Computed values

Compound & Symmetry & Theory & K0 [GPa] & expt. \\
\hline
AlAuPt6 & P4/mmm & r2SCAN meta-GGA & 241 & - \\
MnTi3V2P6O24 & R3 & r²SCAN+U & 129 & - \\
Al7Au3Gd & R-3c & r2SCAN meta-GGA & 112 & - \\
bixbyite-type aluminium oxide & - & r2SCAN meta-GGA & 235 & Al2O3 (phase not stated): bulk modulus = 252.1 GPa (adiabatic, ultrasonic) \\